Calculations on tetragonal Ru3Mo4 (I4/mmm, no. 139) with PBEsol (remark: doubtful: the cell is unstable against strain in DFT) yield an elastic constant C11 of 297.7 GPa, an elastic constant C12 of 322.5 GPa, an elastic constant C13 of 232.4 GPa, an elastic constant C33 of 317.8 GPa and an elastic constant C44 of 100.4 GPa.
With PET-OMAD-S (machine-learned potential), we obtain for rhombohedral TiTa2GeC4 (R3m, no. 160) an elastic constant C11 of 400.5 GPa, an elastic constant C12 of 194.2 GPa, an elastic constant C13 of 136.8 GPa, an elastic constant C33 of 437.6 GPa and an elastic constant C44 of -26.48 GPa.
Calculations on tetragonal LaBaO2Br (I4mm, no. 107) with PBEsol yield an elastic constant C11 of 94.46 GPa, an elastic constant C12 of 28.85 GPa, an elastic constant C13 of 16.96 GPa, an elastic constant C33 of 45.76 GPa and an elastic constant C44 of 0.18 GPa.
With PET-OMat-S (machine-learned potential), we obtain for trigonal AuAgZn2In2 (P3m1, no. 156) an elastic constant C11 of 83.22 GPa, an elastic constant C12 of 55.17 GPa, an elastic constant C13 of 38.59 GPa, an elastic constant C33 of 35.71 GPa and an elastic constant C44 of 3.27 GPa.
With MACE-MPA-0 (machine-learned potential), we obtain for rhombohedral MgHf2Pt4Zn (R-3m, no. 166) an elastic constant C11 of 147.7 GPa, an elastic constant C12 of 200.0 GPa, an elastic constant C13 of 117.2 GPa, an elastic constant C33 of 238.2 GPa and an elastic constant C44 of -73.75 GPa.
Calculations on tetragonal NbCo3Si2 (P4/mmm, no. 123) with SevenNet-0 (machine-learned potential) yield an elastic constant C11 of 206.2 GPa, an elastic constant C12 of 218.6 GPa, an elastic constant C13 of 203.0 GPa, an elastic constant C33 of 319.4 GPa and an elastic constant C44 of 62.30 GPa.
Calculations on tetragonal NaLiZnTe2 (I-4m2, no. 119) with PBEsol (remark: doubtful: the cell is unstable against strain in DFT) yield an elastic constant C11 of 61.07 GPa, an elastic constant C12 of 6.55 GPa, an elastic constant C13 of 11.11 GPa, an elastic constant C33 of 54.61 GPa and an elastic constant C44 of -8.71 GPa.
Calculations on cubic Hf3SbN (Pm-3m, no. 221) with PBEsol (remark: doubtful: the cell is unstable against strain in DFT) yield an elastic constant C11 of 124.0 GPa, an elastic constant C12 of 182.8 GPa and an elastic constant C44 of 1.73 GPa.
Calculations on LaN2 (Fm-3m) with PBEsol (remark: doubtful: the cell is unstable against strain in DFT) yield an elastic constant C11 of 21.08 GPa, an elastic constant C12 of 151.5 GPa and an elastic constant C44 of 33.66 GPa.
With PET-OMat-S (machine-learned potential), we obtain for MgNbRh2 (Fm-3m) (on the lattice of MgNbFe2) an elastic constant C11 of 313.6 GPa, an elastic constant C12 of 322.6 GPa and an elastic constant C44 of 119.0 GPa.
Calculations on trigonal SnMg2S3 (P3m1, no. 156) with PET-OMat-S (machine-learned potential) yield an elastic constant C11 of 38.69 GPa, an elastic constant C12 of 57.62 GPa, an elastic constant C13 of 29.87 GPa, an elastic constant C33 of 73.24 GPa and an elastic constant C44 of -74.16 GPa.
With PBEsol, we obtain for BeNa2F4 (I-42m) (remark: doubtful: the cell is unstable against strain in DFT) an elastic constant C11 of 92.97 GPa, an elastic constant C12 of 18.90 GPa, an elastic constant C13 of -3.66 GPa, an elastic constant C33 of 22.42 GPa and an elastic constant C44 of -10.28 GPa.
Calculations on Fe3Cu (Pm-3m) with PET-OMat-S (machine-learned potential) yield an elastic constant C11 of 131.1 GPa, an elastic constant C12 of 143.1 GPa, an elastic constant C13 of 131.2 GPa, an elastic constant C33 of 150.8 GPa and an elastic constant C44 of 76.58 GPa.
With MACE-MPA-0 (machine-learned potential), we obtain for hexagonal Fe6CoNi (P-6m2, no. 187) an elastic constant C11 of 78.89 GPa, an elastic constant C12 of 225.6 GPa, an elastic constant C13 of 60.50 GPa, an elastic constant C33 of 255.5 GPa and an elastic constant C44 of 28.97 GPa.
Calculations on tetragonal Zn2InSn2 (I4/mmm, no. 139) with PBEsol (remark: doubtful: the cell is unstable against strain in DFT) yield an elastic constant C11 of 46.38 GPa, an elastic constant C12 of 72.32 GPa, an elastic constant C13 of 38.24 GPa, an elastic constant C33 of 66.67 GPa and an elastic constant C44 of 18.15 GPa.
With PBEsol, we obtain for Ru11Si5 (Pm-3m) (remark: doubtful: the cell is unstable against strain in DFT) an elastic constant C11 of 265.4 GPa, an elastic constant C12 of 289.6 GPa and an elastic constant C44 of 115.6 GPa.
With CHGNet 0.3.0 (machine-learned potential), we obtain for MgHg2F6 (P-31m) an elastic constant C11 of 96.21 GPa, an elastic constant C12 of 82.08 GPa, an elastic constant C13 of 58.74 GPa, an elastic constant C33 of 67.85 GPa and an elastic constant C44 of -13.72 GPa.
Calculations on hexagonal Zn3PdGa3Sn2 (P-62m, no. 189) with PET-MAD-S 1.6 (machine-learned potential) (remark: doubtful: it relaxed to a cell whose proportions differ from the given one's by over 8%) yield an elastic constant C11 of 65.65 GPa, an elastic constant C12 of 78.73 GPa, an elastic constant C13 of 56.91 GPa, an elastic constant C33 of 61.88 GPa and an elastic constant C44 of 1.45 GPa.
With SevenNet-0 (machine-learned potential), we obtain for hexagonal TaCu3 (P6_3/mmc, no. 194) an elastic constant C11 of 154.8 GPa, an elastic constant C12 of 177.9 GPa, an elastic constant C13 of 135.7 GPa, an elastic constant C33 of 250.6 GPa and an elastic constant C44 of 20.95 GPa.
Calculations on KCl3 (R-3m) with vdW-DF-cx yield an elastic constant C11 of 10.02 GPa, an elastic constant C12 of 11.34 GPa, an elastic constant C13 of 12.11 GPa, an elastic constant C33 of 24.18 GPa and an elastic constant C44 of -1.54 GPa.
With r²SCAN, we obtain for trigonal Ca3OTe2 (P-3m1, no. 164) (remark: doubtful: the cell is unstable against strain in DFT) an elastic constant C11 of 51.03 GPa, an elastic constant C12 of 66.73 GPa, an elastic constant C13 of 32.07 GPa, an elastic constant C33 of 89.57 GPa and an elastic constant C44 of 36.86 GPa.
With EAM (force field), we obtain for tetragonal Pd2AgCu3 (I4/mmm, no. 139) (remark: doubtful: it relaxed to a cell whose proportions differ from the given one's by over 8%) an elastic constant C11 of 221.7 GPa, an elastic constant C12 of 55.28 GPa, an elastic constant C13 of 135.1 GPa, an elastic constant C33 of 157.6 GPa and an elastic constant C44 of 65.29 GPa.
Calculations on tetragonal Mg2InBi5 (I4/mmm, no. 139) with HSE06 (remark: doubtful) yield an elastic constant C11 of 62.95 GPa and an elastic constant C12 of 39.16 GPa.
Calculations on cubic TaPt (Pm-3m, no. 221) (cell parameters taken from TaCo) with EAM (force field) yield an elastic constant C11 of 401.2 GPa, an elastic constant C12 of 500.2 GPa and an elastic constant C44 of 122.3 GPa.
Experiment gives N (Pa-3) a C11 of 2.8 GPa (α, 10 K), a C12 of 2 GPa (α, 10 K) and a C44 of 1.35 GPa (α, 10 K). With LDA, we obtain for α-elemental nitrogen (Pa-3, no. 205) (remark: doubtful: the cell is unstable against strain in DFT) an elastic constant C11 of 6.53 GPa, an elastic constant C12 of 7.10 GPa and an elastic constant C44 of 2.37 GPa.
Calculations on trigonal Ni5Cu3In4 (P3m1, no. 156) with PET-OMat-S (machine-learned potential) yield an elastic constant C11 of 194.8 GPa, an elastic constant C12 of 111.6 GPa, an elastic constant C13 of 80.64 GPa, an elastic constant C33 of 204.2 GPa and an elastic constant C44 of 14.43 GPa.
Calculations on La (I4/mmm) with PBEsol (remark: doubtful: the cell is unstable against strain in DFT) yield an elastic constant C11 of 23.42 GPa, an elastic constant C12 of 49.44 GPa, an elastic constant C13 of 14.46 GPa, an elastic constant C33 of 47.59 GPa and an elastic constant C44 of 15.70 GPa.
Calculations on rhombohedral AlBi2Se4 (R-3m, no. 166) (cell parameters taken from InBi2Se4) with GFN1-xTB (tight binding) yield an elastic constant C11 of 35.00 GPa, an elastic constant C12 of 34.90 GPa, an elastic constant C13 of 3.65 GPa, an elastic constant C33 of 9.48 GPa and an elastic constant C44 of 3.50 GPa.
Calculations on trigonal MgCu2F6 (P-31m, no. 162) with PBEsol (remark: doubtful: the cell is unstable against strain in DFT) yield an elastic constant C11 of 82.54 GPa, an elastic constant C12 of 156.3 GPa, an elastic constant C13 of 82.41 GPa, an elastic constant C33 of 111.0 GPa and an elastic constant C44 of -72.59 GPa.
Calculations on InS2 (P-3m1) with MACE-MPA-0 (machine-learned potential) yield an elastic constant C11 of 71.23 GPa, an elastic constant C12 of 30.08 GPa, an elastic constant C13 of 13.11 GPa, an elastic constant C33 of 63.17 GPa and an elastic constant C44 of -12.89 GPa.
With r²SCAN, we obtain for tetragonal Al3Mo2Cu (P4/mmm, no. 123) (cell parameters taken from Ti3Mo2Cu) (remark: doubtful) an elastic constant C11 of 36.37 GPa, an elastic constant C12 of 81.49 GPa and an elastic constant C13 of 150.6 GPa.
Calculations on rhombohedral AgCl3 (R-3m, no. 166) with r²SCAN yield an elastic constant C11 of 28.23 GPa, an elastic constant C12 of 19.94 GPa, an elastic constant C13 of 35.85 GPa, an elastic constant C33 of 107.9 GPa and an elastic constant C44 of -3.71 GPa.